Simulation summary

## rhombohedral Li16Ta2P8O (space group R-3, #148)
GGA-PBEsol results
ρ: 2.888 g/cm3
average nearest-neighbor distance ⟨dNN⟩: 2.334 Å
a: 7.012 Å
unit cell dimension c: 29.85 Å
mean distance d_avg of the 8 nearest atoms from the P site: 2.528 Å